{"formula": "CF2 adsorbed on the hydroxylated (010) surface of β-Ga2O3 bearing 5.8 terminal OH/nm² and 5.8 bridging OH/nm²", "case": "coverage 0.73 per nm², reacted: CHOF2 (with OH from the surface, on Ga)", "xc": "HSE06-D3//r2SCAN+rVV10", "remark": "not checked against measurements; other products may be lower", "reactive adsorption energy relative to the gas-phase molecule (negative = exothermic) [eV]": -1.95}
{"formula": "bare monoclinic HfO2(001)", "case": "ordered monolayer of the thiol C12H26S (R-SH → RS* + H*, R = dodecyl, H* on a surface anion), 2.53 molecules per nm², 2 per cell", "xc": "r2SCAN+rVV10 on rev-vdW-DF2 geometries", "remark": "this kind of calculation missed its lab check; such changes were mostly too negative; includes a rearrangement of the surface", "work function shift ΔΦ on coating (vacuum-level step, excluding band bending) [eV]": -0.73}
{"formula": "amorphous phase of In-Ga-Zn-O with 2:1:1 cation stoichiometry", "case": "O atom (bonded to 1 In, 1 Ga and 1 Zn; 3.59 Å from the defect) at an O vacancy holding two H (charge +2; as one H on metal and a hydroxyl; the missing O was bonded to 4 In; nearest metals In at 2.0 Å, In at 2.3 Å, In at 2.4 Å, In at 2.7 Å and In at 3.6 Å)", "xc": "HSE06 on r2SCAN geometries", "remark": "such values missed their lab check; a learned potential made the glass", "NQCC C_Q for ¹⁷O [MHz]": 5.72}
{"formula": "oxidation of the Si–Si bond in the silicon cluster model SiH2(OH)-SiH(SiH3)2 by HO2⁻ in aqueous solution", "case": "with 3 extra water molecules treated explicitly, 1 mol L⁻¹ etchant, oxidation via a multistep mechanism", "xc": "ωB97M-V/SMD//B3LYP-D4", "remark": "this method missed its lab check", "effective activation Gibbs energy at 25 °C (maximum rise above the lowest preceding minimum, reactants included) [kJ/mol]": 28.8, "per-bond log10 TST rate (rate in s⁻¹) for 1 M etchant at T = 25 °C": 7.7, "log_10 of the second-order transition-state theory rate constant per bond in M⁻¹ s⁻¹ (25 °C, dilute limit)": 9.7}
{"formula": "pair of neutral Al and Mo atoms in vacuum", "case": "lowest state found, referenced to the free atoms", "xc": "scalar-relativistic LDA", "remark": "not checked against measurements", "interatomic potential at 1.1 Å [eV]": 63.78, "interatomic potential at 1.2 Å [eV]": 40.88, "interatomic potential at 1.3 Å [eV]": 25.88, "interatomic potential at 1.4 Å [eV]": 16.21, "interatomic potential at 1.5 Å [eV]": 9.929, "interatomic potential at 1.6 Å [eV]": 5.808}
{"formula": "Nb,N-codoped t-HfO2 (P42/nmc) with 3.12% Nb on the cation sublattice and 1.56% N on the anion sublattice", "case": "0 GPa, Hf31NbO63N quasirandom supercell, single configuration", "xc": "HSE06 hybrid DFT", "remark": "not checked against measurements; the tetragonal cell is distorted, and is tetragonal only on average", "calculated band gap (counting any defect levels) [eV]": 5.01}
{"formula": "gas-phase reaction Hf(N(CH3)2)3Cp + cyclo[CH2SiH2CH2SiH2] → Hf(CH2SiH2CH2SiH2N(CH3)2)(N(CH3)2)2Cp", "case": "second reactant: a molecular model of a carbosilane ring of two Si; surface modeled: a low-k organosilicate", "xc": "PBE0-D3(BJ)//ωB97X-D3(BJ)", "remark": "not checked against measurements", "enthalpy of reaction at 298 K [kJ/mol]": -69.5}
{"formula": "Te(iPr)2 adsorbed on bare Cu(111)", "case": "coverage 0.67 per nm², intact", "xc": "rev-vdW-DF2", "shortest bond from adsorbate Te to surface Cu [Å]": 2.59}